OH-terminated m-HfO₂(1̄11) (terminal OH: 2.3 nm⁻², bridging OH: 2.3 nm⁻²), Cl atom (bonded to Mo, and to Hf of the surface; Cl-Mo 2.77 Å, Cl-surface Hf 2.56 Å) of intact adsorbed MoOCl4, θ = 0.76 nm⁻²
functional: PBEsol ΔSCF on r2SCAN+rVV10 geometries
remark: its lab check passed, but had no case like this; partly dissociated, with a bond stretched by over 18%; a bond of the surface opens
core-level Cl 2p3/2 binding energy (from the vacuum level of the adsorbate-free surface, calibrated to one measured line): 203.42 eV